Simulation summary

amorphous In-Ga-Zn oxide (In:Ga:Zn = 10:1:1), O atom (bonded to 4 In; 3.38 Å from the defect) at interstitial H (charge +1; as a hydroxyl; nearest metals In at 2.5 Å, In at 2.6 Å, In at 2.7 Å, In at 2.9 Å and In at 3.1 Å) / HSE06 on r2SCAN geometries (remark: such values missed their lab check; a learned potential made the glass; includes a lasting rearrangement of the glass) / electric quadrupole coupling constant C_Q of the O-17 nucleus: 1.03 MHz
diamond cubic elemental silicon, H_i–Fe_i center, charge +2, spin 3/2, about Cs symmetry, nucleus: Si with 4 Si at 2.35 to 2.39 Å and 1 Fe at 2.81 Å, 2.81 Å from the atom with the most spin / r2SCAN on HSE06 geometries (remark: the isotropic part lacks core polarization) / isotropic ²⁹Si hyperfine parameter A_iso: -3.83 MHz / anisotropic part b of the silicon-29 hyperfine interaction (where A∥ = a + 2b): 0.82 MHz
gas-phase electron-impact dissociative ionization e + CHBrI2 → CHI2⁺ + Br + 2e / r2SCAN-D4//ωB97X-D3(BJ) / thermochemical reaction threshold ΔE(0 K): 10.14 eV
YMgGa intermetallic (P-62m, no. 189), cell and coordinates from the r²SCAN meta-GGA / HSE06 + Boltzmann transport with a constant relaxation time (remark: the same calculation in r2SCAN missed its lab check on Hall coefficients for a constant mean free path; the mean Hall coefficient's sign depends on the scattering that is assumed; so anisotropic that a polycrystal's value can lie far from the mean) / ordinary Hall effect (OHE) coefficient in a weak a-axis magnetic field at 295 K (negative for electrons): -38.4 ×10⁻¹⁰ m³/C / RH (ordinary, B → 0, B ∥ c, T = 295 K, negative if electron-like): 216 ×10⁻¹⁰ m³/C / orientationally averaged weak-field ordinary Hall coefficient at 295 K: 46.5 ×10⁻¹⁰ m³/C
(2×2)-O_fcc/Ir(111) at θ_O = 0.25, Si atom (in SiH2; bonded to 2 H, and to O and Ir of the surface) of reacted SiH4 (split into SiH2 (on Ir and O) and 2 × H (on Ir)), adsorbed at an areal density of 0.98/nm² / PBEsol ΔSCF on r2SCAN+rVV10 geometries (remark: not checked against measurements; other products may be lower) / EB(Si 2p3/2) + Φ(adsorbate-free surface) − EB(Si 2p3/2 of Si bonded to 4 H in gas-phase SiH4): -1.33 eV
Mo(PF3)4* dissociation into Mo(PF3)3* and PF3* on Mo(110) / harmonic transition-state theory on r2SCAN+rVV10//rev-vdW-DF2 (remark: the same calculation in rev-vdW-DF2 missed its lab check on barriers; an earlier saddle may be higher) / base-10 logarithm of the forward reaction rate constant in s⁻¹ at 200 °C: 8.7 / base-10 logarithm of the forward reaction rate constant in s⁻¹ at 300 °C: 9.3 / base-10 logarithm of the forward reaction rate constant in s⁻¹ at 400 °C: 9.8 / log10 of the reverse reaction rate per site in s⁻¹ at unit coverages and 300 °C: 1.9
4H-SiC(0001):H (one H on every first-layer Si), O atom (in H3O4Ru; bonded to H and Ru, and to Si of the surface; O-Ru 2.25 Å, O-surface Si 1.70 Å) of reacted RuO4 (split into ORu (on C and Si) and 3 × OH (with H from the slab, on Si)), adsorbed at an areal density of 1.02/nm² / r2SCAN ΔSCF on r2SCAN+rVV10 geometries (remark: its lab check passed, but had no case like this; other products may be lower) / O 1s BE (vs. E_vac of the adsorbate-free surface, one-point calibration to experiment): 538.03 eV
the gas-phase dissociation SiCl3(StBu)⁻ (in loosely held pieces) → SiCl3⁻ + StBu / ωB97M-V//ωB97X-D3(BJ) (remark: not checked against measurements) / D(0 K): 1.87 eV
the gas-phase reaction Al(CH3)BrCl → AlCl + CH3Br / transition-state theory on r2SCAN-D4//PBE0-D3(BJ) with Lindemann falloff (remark: the same calculation in ωB97M-V missed its lab check on main-group rates; the program warned about an electronic state) / common logarithm of the gas-phase rate coefficient in s⁻¹ at 300 °C, N2 pressure 100 Pa: -23.3
second transition state in the aqueous cleavage of the Si-N bond of Si(NH2)3-NHSi(NH2)3 (a cluster model of silicon nitride) by HF with H3O⁺, 3 further explicit waters, etchant at 1 mol/L, its parts already together, associative path; at this point: H transfer / ωB97M-V/SMD//B3LYP-D4 / Wiberg bond index (WBI) for the Si-N bond to the departing group: 0.76 / charge of the central Si in Knizia's intrinsic atomic orbital scheme: 1.78 e / net atomic charge of the leaving N from IAO population analysis: -1.19 e
wurtzite Al0.67Sc0.33N(0001) thin-film capacitor with its top and bottom Ir(111) electrodes shorted together, 8-cation-layer monodomain film, zigzag-chain ordering of the minority cation, abrupt interfaces, face-centered cubic iridium strained to match / RPBE on r2SCAN+rVV10 geometries (remark: not checked against measurements) / internal electric field along the film normal (positive along the polarization): 2.4 MV/cm
polar o-ZrO2 with 6.25% of the cations replaced by In and 1.56% of the O sites left vacant as compensation, (111) layer strained biaxially by +2%, random alloy modelled by a single Zr30In2O63 SQS, no domain walls, long axis as 1 and polarization direction as 3, fluorite taken as the nonpolar reference / LDA (remark: not checked against measurements) / e33: -1.40 C/m² / e31: -1.47 C/m² / e32: -1.67 C/m² / e15: -0.17 C/m² / e24: 0.77 C/m²
gas-phase dissociative electron attachment e⁻ + In(allyl)Me2 → In(allyl)Me + CH3⁻ / CCSD(T)//ωB97X-D3(BJ) (remark: not checked against measurements) / thermochemical reaction threshold ΔE(0 K): 2.61 eV
O vacancy with added F near the amorphous SiO2/amorphous InGaZnO4 interface (model 2), distance from interface 1 into the amorphous InGaZnO4: 0.5 Å / HISS (remark: one site in one model; includes a wider rearrangement of the stack; not checked against measurements) / E_bind of F (isolated-atom reference, positive = stable against loss of the atom), same charge +1 with and without the atom: 6.33 eV / binding energy of F relative to a free F atom (positive if bound), Fermi level at the CBM of amorphous InGaZnO4: 5.87 eV
GaN (wurtzite), Zn content 16.7% and Si content 16.7% of cation sites, (0001) film, biaxial strain ε = 0%, one Ga32Zn8Si8N48 quasirandom cell, no domain walls / r2SCAN+rVV10 / frozen-ion piezoelectric constant e33: -0.84 C/m² / relaxed-ion minus clamped-ion piezoelectric constant e33: 1.58 C/m² / clamped-ion elastic stiffness constant c33: 483 GPa
gaseous SiMeI3, name: triiodo(methyl)silane / ωB97X-D3(BJ) / vibrational zero-point energy: 1.108 eV / harmonic frequency of the softest vibrational mode: 73 cm^-1 / highest harmonic frequency: 3163 cm^-1
a-HfO2 (6.7 OH/nm²), surface O atom (bonded to H and Hf, and to Al of the adsorbate; donating an H bond to O; 1.3 Å below the adsorbate-free surface's top heavy atom) beside intact adsorbed AlEt3, adsorbed at an areal density of 0.84/nm² / HSE06 ΔSCF on r2SCAN+rVV10 geometries (remark: its lab check passed, but had no case like this; one small patch, and a learned potential made the glass) / O 1s BE (vs. E_vac of the adsorbate-free surface, one-point calibration to experiment): 535.96 eV / ΔEB(O 1s) relative to the substrate line: 1.61 eV
gaseous InMe(acac)⁺, singlet, cation of: (acetylacetonato)(methyl)indium / ωB97X-D3(BJ) / r(In-C) (center to ligand): 2.085 Å / r(In-O) (center to ligand): 2.028 Å / angle subtended at In by C and O: 135 deg / angle between two In–O bonds: 91 deg
aqueous cleavage of the Si-N bond of Si(OSi(OH)3)(OH)2-NHSiH3 (a cluster model of nitride with silica on it) by HF2⁻, 3 additional explicit water molecules, 1 M etchant, associative mechanism / B3LYP-D4/C-PCM (remark: this method missed its lab check; ωB97M-V's Si-N barriers are far below those from measured etch rates) / Gibbs energy change at 25 °C on going from the structure at the foot of the ωB97M-V barrier to the one at its top: 45.8 kJ mol⁻¹
TiC(100) (clean surface), reaction BuSH → C4H9S* + H* (by C-H scission; BuSH = butanethiol), supercell area 1.21 nm², p_gas = 10 Pa / transition-state theory on rev-vdW-DF2//r2SCAN+rVV10 (remark: this method missed its lab check on sticking probabilities; the product can fall back, so it assumes a further step that takes 1 s; with estimated vibrations) / lg(r_net / s⁻¹) per site, competing pathways excluded, T = 150 °C: -16.5 / lg(r_net / s⁻¹) per site, competing pathways excluded, T = 250 °C: -16.0 / lg(r_net / s⁻¹) per site, competing pathways excluded, T = 350 °C: -15.6 / lg(r_net / s⁻¹) per site, competing pathways excluded, T = 450 °C: -15.4
Si0.5Ge0.5(100)-(2×1):H with one H per dimer atom, S atom (in ClOS; bonded to O and Cl) of reacted SOCl2 (split into ClOS (on Si) and Cl (on Ge)), adsorbed at an areal density of 0.82/nm² / HSE06 ΔSCF on r2SCAN+rVV10 geometries (remark: not checked against measurements; one random arrangement of the alloy; other products may be lower; less sure, as electrons probably drifted into a level that the hole pulls down) / S 2p3/2 XPS chemical shift with respect to S bound to O and 2 Cl in gas-phase SOCl2: -5.18 eV
Ru (ruthenium metal) (P63/mmc, no. 194), fully relaxed (11-22)[11-2-3] shear deformation / r2SCAN / strain perpendicular to the slip plane at a shear strain of 1.4%: 0.0 % / strain perpendicular to the slip plane at a shear strain of 3.5%: 0.2 % / strain perpendicular to the slip plane at a shear strain of 7%: 0.6 % / strain perpendicular to the slip plane at a shear strain of 10.5%: 1.3 % / strain perpendicular to the slip plane at a shear strain of 14%: 2.3 % / strain perpendicular to the slip plane at a shear strain of 17.5%: 3.5 %
β-Si3N4(0001) with 6.0 NH2 and 6.0 NH per nm², surface N atom (bonded to 3 Si, and to Ru of the adsorbate; 1.1 Å below the adsorbate-free surface's top heavy atom) beside the adsorbed product of the step N-H* + Ru(EtCp)2 → N-Ru(EtCp)* + EtCpH, coverage 0.67 per nm² / HSE06 ΔSCF on r2SCAN+rVV10 geometries (remark: its lab check passed, but had no case like this; the product may have lower forms) / N 1s BE (vs. E_vac of the adsorbate-free surface, one-point calibration to experiment): 400.99 eV / ΔEB(N 1s) relative to the substrate line: 0.55 eV
amorphous InGaZnO4 cooled from the melt at 270 K/ps, O atom (bonded to 1 In, 1 Ga and 2 Zn; to 1 In, 1 Ga and 1 Zn without the defect; 2.92 Å from the defect) at an O vacancy (charge 0; the missing O was bonded to 1 In, 1 Ga and 2 Zn; nearest metals Ga at 1.5 Å, Zn at 1.8 Å, In at 2.3 Å, Zn at 2.6 Å and Ga at 3.4 Å) / LAK on r2SCAN geometries (remark: such values missed their lab check; a learned potential made the glass; the structure isn't a minimum in HSE06; includes a lasting rearrangement of the glass) / electric quadrupole coupling constant C_Q of the O-17 nucleus: -1.66 MHz
added Mo atom in a-TaN, geometry-optimized from the largest cavities, site average / RPBE on r2SCAN geometries (remark: not checked against measurements; a learned potential made the glass; the glass settled further at some sites) / dissolution energy relative to bulk Mo: 0.99 eV
polar orthorhombic (Pca21) HfO2 with Ce on 6.25% of the cation sites, with the dopants filling adjacent cation planes in turn, normal to the polar phase's c axis, stress-free, Hf30Ce2O64 cell / r2SCAN+rVV10 / orientationally averaged static dielectric constant, clamped cell: 22.2 / clamped static relative permittivity along a (long axis): 19.7 / εb at fixed strain (static): 23.8 / static relative permittivity εr along the polar c-axis at constant strain: 23.1
Rh/Rh(111), single adatom at an A-type step with alternating Rh and Ge edge atoms / transition-state theory on RPBE with PBEsol's prefactor (remark: the same calculation in r2SCAN+rVV10 missed its lab check on barriers; the adatom is metastable, as it's lower once it enters or rearranges the surface; the added element's arrangement is assumed; the prefactor is assumed, and may be tenfold off; only a scale, as the barrier is under 3 kT) / interlayer mass-transport rate per path, exchange mechanism, downward, at 25 °C: 1.8e+11 s⁻¹ / interlayer mass-transport rate per path, exchange mechanism, downward, at 100 °C: 2.9e+11 s⁻¹ / interlayer mass-transport rate per path, exchange mechanism, downward, at 250 °C: 4.9e+11 s⁻¹ / interlayer mass-transport rate per path, exchange mechanism, downward, at 400 °C: 6.6e+11 s⁻¹
wurtzite gallium(III) nitride, V_Ga–F_N center, charge +1, spin 1, about Cs symmetry, nucleus: Ga with 4 N at 1.88 to 1.99 Å, 3.29 Å from the atom with the most spin, mean of 2 alike / HSE06 (remark: the ground state is unsure; the isotropic part lacks core polarization) / smallest-magnitude principal value of the ⁶⁹Ga hyperfine tensor: -9.52 MHz / middle principal value of A(⁶⁹Ga) by magnitude: -10.1 MHz / gallium-69 hyperfine parameter along the principal axis of strongest coupling: -10.5 MHz
the gas-phase reaction TiI(NMe2)3 → Ti(NMe2)3 + I / a collision-limit estimate on CCSD(T)//PBE0-D3(BJ) (remark: not checked against measurements) / maximum possible log10 k∞ at 200 °C, k∞ in s⁻¹: -22.3 / maximum possible log10 k∞ at 300 °C, k∞ in s⁻¹: -15.5 / maximum possible log10 k∞ at 400 °C, k∞ in s⁻¹: -10.6
attack by H2O2, with retention of its O–O bond, that ruptures the Ge–O bond of a Ge(OH)3-OGe(OH)3 cluster representing GeO2 in aqueous medium, 3 additional explicit water molecules, 1 M etchant, associative mechanism / r2SCAN-D4/SMD//B3LYP-D4 (remark: this method missed its lab check) / ΔGRC relative to isolated reactants (T = 25 °C): 2.5 kJ mol⁻¹ / Gibbs free energy of the first intermediate (adduct) relative to the separated reactants at 25 °C: 25.3 kJ mol⁻¹ / relative Gibbs energy of the adduct INT2 (25 °C, separated reactants as zero): 29.5 kJ mol⁻¹ / ΔG(separated reactants → Ge-O cleavage TS3) at 25 °C: 34.8 kJ mol⁻¹ / ΔGPC relative to isolated reactants (T = 25 °C): 22.5 kJ mol⁻¹
GaAl7N8 (Cm), C on Al's site, an ordered alloy, on the 4b site with 4 N neighbours at a mean 1.89 Å / DD-RSH-CAM (remark: this method missed its lab check) / highest stable charge state: 1 e / lowest value of q among the stable charge states: -1 e
the gas-phase dissociation InMe2(tBu)⁺ → InMe2⁺ + tBu / ωB97M-V//ωB97X-D3(BJ) (remark: not checked against measurements) / D(0 K): 0.99 eV